Computed values

Formula	Symmetry	Case	Method	Remark	Result	experiment
TaNbCo6	P4/mmm	-1% uniaxial strain along [100]	DFT-LDA	-	D(E) averaged from about 0.2 eV below to about 0.2 eV above E<sub>F</sub> 0.988 states/eV per atom; E<sub>strain</sub> 0.678 meV atom⁻¹; stress along the uniaxial loading direction (positive for tension) -2.254 GPa	-
NbSSe	-	sheet, -0.5% biaxial strain in its plane	GFN1-xTB (tight binding)	-	D(E) averaged from about 0.2 eV below to about 0.2 eV above E<sub>F</sub> 1.523 states/eV per atom; E<sub>strain</sub> 0.189 meV atom⁻¹; mean in-plane stress (σ<sub>xx</sub> + σ<sub>yy</sub>)/2 (negative in compression) -0.348 N/m	-
TaNbAsP	Imm2	-0.8% uniaxial strain along [010]	r²SCAN+rVV10	-	D(E) averaged from about 0.2 eV below to about 0.2 eV above E<sub>F</sub> 0.128 states/eV per atom	-
Co1 Cu1 Ni1	#5	(010) in-plane biaxial strain of -4.5%	DFT (PBE)	-	D(E) averaged from about 0.2 eV below to about 0.2 eV above E<sub>F</sub> 1.085 states/eV per atom; spin polarization near the Fermi level -71.80 %; largest local magnetic moment (spin contribution) 1.667 μ_B	-
MnAgP	P-62m	-	RPBE	not the ground state	D(E) averaged from about 0.2 eV below to about 0.2 eV above E<sub>F</sub> 0.724 states/eV per atom; spin polarization near the Fermi level -29.47 %; largest local magnetic moment (spin contribution) 3.997 μ_B	-
simple cubic Si	-	-	r²SCAN+D4	-	D(E) averaged from about 0.2 eV below to about 0.2 eV above E<sub>F</sub> 0.398 states/eV per atom; average Fermi velocity 13.80 10⁵ m/s; G<sub>VRH</sub> 31.99 GPa; modulus of elasticity (Hill average) 87.30 GPa; elastic constant C<sub>11</sub> 199.5 GPa; elastic constant C<sub>12</sub> 61.06 GPa	Si (Fd-3m): shear modulus 63.7 GPa (300 K); Si (diamond, Fd-3m): Young's modulus 160 GPa
rock-salt TiN	Fm-3m	-	revPBE	-	D(E) averaged from about 0.2 eV below to about 0.2 eV above E<sub>F</sub> 0.435 states/eV per atom; average Fermi velocity 6.888 10⁵ m/s; direction-averaged Drude plasma frequency 7.562 eV; mean ρ<sub>0</sub> × λ over crystal directions 6.112 10⁻¹⁶ Ω m²	plasma energy 7 eV
Nb1 Ru3 Ta1 Ti1	#38	(010) in-plane biaxial strain of -3.6%	DFT (PBE)	-	D(E) averaged from about 0.2 eV below to about 0.2 eV above E<sub>F</sub> 0.843 states/eV per atom	-
Hf1 O6 Pb2 Ru1	#87	(110) in-plane biaxial strain of -2.4%	DFT (PBEsol)	-	D(E) averaged from about 0.2 eV below to about 0.2 eV above E<sub>F</sub> 0.314 states/eV per atom; spin polarization near the Fermi level -71.93 %; largest local magnetic moment (spin contribution) 1.328 μ_B; mean in-plane normal stress in the tension-positive convention -11.02 GPa	-
As1 B1 In1 P1	#160	constrained to the GaBPAs lattice	r²SCAN+rVV10	-	D(E) averaged from about 0.2 eV below to about 0.2 eV above E<sub>F</sub> 0.181 states/eV per atom; average Fermi velocity 4.210 10⁵ m/s	-
Pd4 Si3 Sn2	#38	-	r2SCAN meta-GGA	-	D(E) averaged from about 0.2 eV below to about 0.2 eV above E<sub>F</sub> 0.388 states/eV per atom	-
B2 La1	#139	-	DFT-LDA	-	D(E) averaged from about 0.2 eV below to about 0.2 eV above E<sub>F</sub> 0.515 states/eV per atom; average Fermi velocity 5.675 10⁵ m/s	-
Al3 Cu2 Ir1	#42	-	DFT (PBE)	-	D(E) averaged from about 0.2 eV below to about 0.2 eV above E<sub>F</sub> 0.383 states/eV per atom	-
Co2Si	P63/mmc	-	r2SCAN meta-GGA	-	D(E) averaged from about 0.2 eV below to about 0.2 eV above E<sub>F</sub> 0.733 states/eV per atom	-
Co1 Ga2 Mn1	#225	-	DFT (PBE)	-	D(E) averaged from about 0.2 eV below to about 0.2 eV above E<sub>F</sub> 0.926 states/eV per atom; average Fermi velocity 2.792 10⁵ m/s; spin polarization near the Fermi level -40.50 %; largest local magnetic moment (spin contribution) 2.983 μ_B	-
As2 C1 Ca2 Y2	#187	-	DFT (PBE)	doubtful	D(E) averaged from about 0.2 eV below to about 0.2 eV above E<sub>F</sub> 0.105 states/eV per atom	-
NbPI	P3m1	-	PBEsol+SOC	-	D(E) averaged from about 0.2 eV below to about 0.2 eV above E<sub>F</sub> 0.992 states/eV per atom; average Fermi velocity 2.995 10⁵ m/s	-
C1 N3 Sc4	#221	-	DFT (PBEsol)	-	D(E) averaged from about 0.2 eV below to about 0.2 eV above E<sub>F</sub> 0.235 states/eV per atom; G<sub>VRH</sub> 142.0 GPa; modulus of elasticity (Hill average) 344.3 GPa; elastic constant C<sub>11</sub> 390.7 GPa; elastic constant C<sub>12</sub> 103.5 GPa; elastic constant C<sub>44</sub> 141.0 GPa	-
Al1 In1 Pt1	#216	(001) in-plane biaxial strain of +1.2%	DFT (PBE)	-	D(E) averaged from about 0.2 eV below to about 0.2 eV above E<sub>F</sub> 0.394 states/eV per atom; average Fermi velocity 10.63 10⁵ m/s; E<sub>strain</sub> 2.263 meV atom⁻¹; mean in-plane normal stress in the tension-positive convention 1.456 GPa	-
SbAlPAs	R3m	-	r2SCAN meta-GGA	-	D(E) averaged from about 0.2 eV below to about 0.2 eV above E<sub>F</sub> 0.106 states/eV per atom	-
Ga1 Na1 Se1 Te1	#160	constrained to the InGaSeTe lattice	r²SCAN+D3(BJ)	-	D(E) averaged from about 0.2 eV below to about 0.2 eV above E<sub>F</sub> 0.636 states/eV per atom; average Fermi velocity 2.322 10⁵ m/s	-
Fe2 Mn1 Pd1	#187	constrained to the MnFe<sub>2</sub>Co lattice	DFT (PBEsol)	-	D(E) averaged from about 0.2 eV below to about 0.2 eV above E<sub>F</sub> 1.230 states/eV per atom; average Fermi velocity 2.882 10⁵ m/s; largest local magnetic moment (spin contribution) 0.000 μ_B; spin polarization near the Fermi level -24.76 %	-
Mo1 P1	#187	-	DFT-LDA	-	D(E) averaged from about 0.2 eV below to about 0.2 eV above E<sub>F</sub> 0.373 states/eV per atom; average Fermi velocity 6.447 10⁵ m/s	-
simple cubic Sb	-	1 GPa	DFT-LDA	-	D(E) averaged from about 0.2 eV below to about 0.2 eV above E<sub>F</sub> 0.464 states/eV per atom; average Fermi velocity 16.39 10⁵ m/s	-
ScBiFe2O6	R3	+4.5% biaxial strain in the (0001) plane	DFT (PBE)	doubtful: the run may have ended in a false, metastable or unconverged electronic or spin state	D(E) averaged from about 0.2 eV below to about 0.2 eV above E<sub>F</sub> 0.322 states/eV per atom; spin polarization near the Fermi level -21.27 %; largest local magnetic moment (spin contribution) 3.964 μ_B	-
MgAg2	Cmcm	-	WC	doubtful: it relaxed to a cell whose proportions differ from the given one's by over 8%	D(E) averaged from about 0.2 eV below to about 0.2 eV above E<sub>F</sub> 0.290 states/eV per atom	-
Ge1 Ni1 Pd1 Si1	#31	-	DFT (PBE)	-	D(E) averaged from about 0.2 eV below to about 0.2 eV above E<sub>F</sub> 0.256 states/eV per atom	-
rock-salt HfN	#225	-	LAK	-	D(E) averaged from about 0.2 eV below to about 0.2 eV above E<sub>F</sub> 0.302 states/eV per atom; average Fermi velocity 10.95 10⁵ m/s; G<sub>VRH</sub> 158.8 GPa; modulus of elasticity (Hill average) 400.0 GPa; elastic constant C<sub>11</sub> 593.0 GPa; elastic constant C<sub>12</sub> 118.4 GPa	shear modulus 174 GPa (rock salt), Young's modulus 411 GPa (rock salt), C11 679 GPa (rock salt), C12 119 GPa (rock salt)
In2 Li3	#166	-	DFT-LDA	-	D(E) averaged from about 0.2 eV below to about 0.2 eV above E<sub>F</sub> 0.220 states/eV per atom	-
Pt3 S1 Se5	#156	-	optB88-vdW	-	D(E) averaged from about 0.2 eV below to about 0.2 eV above E<sub>F</sub> 0.146 states/eV per atom	-
AgHgH3	Pm-3m	-	DFT (PBE)	-	D(E) averaged from about 0.2 eV below to about 0.2 eV above E<sub>F</sub> 0.195 states/eV per atom	-
TiIrCo2	P4/mmm	+1% biaxial strain in the (110) plane, other dimensions held	optB88-vdW	-	D(E) averaged from about 0.2 eV below to about 0.2 eV above E<sub>F</sub> 1.149 states/eV per atom; average Fermi velocity 2.928 10⁵ m/s	-